First-principles data

crystal	system	method	remark	result
interstitial H near the interface of SiO2 on Si0.75Ge0.25(110) strained to Si	0.1 Å into the Si0.75Ge0.25 from interface 2, bonded to 2 Si at charge +1, bonded to 1 Si at charge -1	r²SCAN	one site in one model; a metastable level in HSE06; the same calculation in HSE06 missed its lab check	ε(0/-1) − E_VBM, Si₀.₇₅Ge₀.₂₅ 0.07 eV
a Si vacancy near the interface of HfO2/SiO2 on Si0.75Ge0.25(001) strained to Si	1.7 Å into the Si0.75Ge0.25 from interface 1, the upper (001) face of Si0.75Ge0.25 against SiO2, at a site bonded to 1 Ge + 3 Si	HISS	one site in one model; a nearby site is lower; a lower state of another sort isn't counted; includes a wider rearrangement of the stack; not converged with the cell's size; an unsure charge correction; the same calculation in HSE06 missed its lab check	ε(0/-4) − E_VBM, Si₀.₇₅Ge₀.₂₅ 0.32 eV
V_Ge near the fully strained Si₀.₇₅Ge₀.₂₅/Si(001) heterointerface	4.9 Å into the Si0.75Ge0.25 from interface 1, at a site bonded to 1 Ge + 3 Si	HSE06	one site in one model; one charge is only metastable; this method missed its lab check	ε(+2/+1) − E_VBM, Si₀.₇₅Ge₀.₂₅ -0.22 eV; trap level (+2/+1) below EC of Si₀.₇₅Ge₀.₂₅ 1.13 eV; (+2/+1) charge transition level above the Si VBM 0.04 eV; trap level depth Ec − Et for the +2/+1 transition, relative to Ec of silicon 1.08 eV; ε(+1/0) − E_VBM, Si₀.₇₅Ge₀.₂₅ -0.16 eV; trap level (+1/0) below EC of Si₀.₇₅Ge₀.₂₅ 1.07 eV